DFT results

## alpha-quartz SiO2 in P3_221, Mg_{Si}-F_{O} complex, charge 0, spin 1/2, about C1 symmetry, nucleus: O with 1 Si at 1.56 Å and 1 Mg at 1.82 Å, 3.16 Å from the atom with the most spin
HSE06 results
remark: HSE06, which gave the structure, may spread the hole too far
oxygen-17 hyperfine interaction tensor eigenvalue closest to zero: 3.83 MHz
oxygen-17 hyperfine interaction tensor eigenvalue with the middle absolute value: 3.99 MHz
oxygen-17 hyperfine interaction tensor eigenvalue farthest from zero: -12.9 MHz
core-polarisation term of the isotropic ¹⁷O HFCC: 4.59 MHz

## sapphire (Al2O3), Fe_{Al}, charge +1, spin 1, about C1 symmetry, nucleus: O with 3 Al at 1.89 to 2.01 Å and 1 Fe at 1.91 Å, 1.91 Å from the atom with the most spin
HSE06 results
oxygen-17 hyperfine interaction tensor eigenvalue closest to zero: -3.21 MHz
oxygen-17 hyperfine interaction tensor eigenvalue with the middle absolute value: -4.28 MHz
oxygen-17 hyperfine interaction tensor eigenvalue farthest from zero: 6.60 MHz
core-polarisation term of the isotropic ¹⁷O HFCC: -1.40 MHz

## m-HfO2, Ti_{i}, charge +3, spin 1/2, about C1 symmetry, nucleus: O with 1 Ti at 1.97 Å and 3 Hf at 2.14 to 2.23 Å, 1.97 Å from the atom with the most spin
HSE06 results
oxygen-17 hyperfine interaction tensor eigenvalue closest to zero: 5.59 MHz
oxygen-17 hyperfine interaction tensor eigenvalue with the middle absolute value: -6.03 MHz
oxygen-17 hyperfine interaction tensor eigenvalue farthest from zero: 6.75 MHz
core-polarisation term of the isotropic ¹⁷O HFCC: 0.95 MHz

## HfZrO4 in Pc, Ge_{Hf}, polar orthorhombic phase, Hf and Zr in alternate (001) planes, charge +1, spin 1/2, about C1 symmetry, nucleus: O with 1 Ge at 1.89 Å, 1 Zr at 2.39 Å and 1 Hf at 2.60 Å, with the most spin
HSE06 results
oxygen-17 hyperfine interaction tensor eigenvalue closest to zero: 62.7 MHz
oxygen-17 hyperfine interaction tensor eigenvalue with the middle absolute value: 64.5 MHz
oxygen-17 hyperfine interaction tensor eigenvalue farthest from zero: -263 MHz
core-polarisation term of the isotropic ¹⁷O HFCC: 94.2 MHz